Simulation summary

* C2H6 on an initially clean TiO2(101) surface, anatase polymorph, molecularly adsorbed at 0.86 per nm²: r2SCAN+rVV10 deformation energy of the substrate 0.02 eV, adsorbate strain energy (distortion/interaction analysis) 0.02 eV, interaction energy of the deformed adsorbate and surface -0.39 eV, E_ads,nl (nonlocal dispersion part of the adsorption energy) -0.18 eV